Computed values

At the DFT-HSE06 level, orthorhombic TaAgRb2Te4 (Fddd, orthorhombic) shows a theoretical minimum vertical gap between the valence and conduction bands of 2.16 eV.
According to DFT-HSE06, monoclinic MoYBO6 (P21, monoclinic) has a theoretical energy band gap of 4.70 eV.
At the r2SCAN+U level, hexagonal CrBaCsF6 (P63mc, hexagonal) (gap: own, wavelength: 589, thickness: 500) shows a theoretical blueshift of the optical absorption onset from the electronic band gap of 0.16 eV, a theoretical Kane energy at the minimum direct band gap of 0.01 eV, a spread in the absorption edge across light polarizations of 0.04 eV, an absorption coefficient at 589 nm of 0.00 per μm, a theoretical maximum solar cell efficiency for a film 500 nm thick of 0.0 % and an Abbe no. of 55.5.
At the PBEsol+U+V level, rhombohedral vanadium(III) bromide (R-3, rhombohedral) (element: V) shows a mean U_LR of 5.04 eV, a mean linear-response V (metal–ligand) of 0.25 eV and a d character of the VBM (PBEsol+U+V) of 4 %.